Calculated properties

AgCsF2 (R-3m) | HSE06 | calculated direct gap E_g^dir: 5.25 eV
Na3Al3Sb4 (I-43d) | HSE06 | calculated direct gap E_g^dir: 1.17 eV
Hg3AsS4Cl (P6_3mc) | HSE06+D3 | calculated direct gap E_g^dir: 2.75 eV | volumetric mass density: 6.64 g/cm3 | E_compound − E_competing phases: 0 meV/atom
FeMgO2 (C2/m) | r2SCAN+U | calculated direct gap E_g^dir: 2.86 eV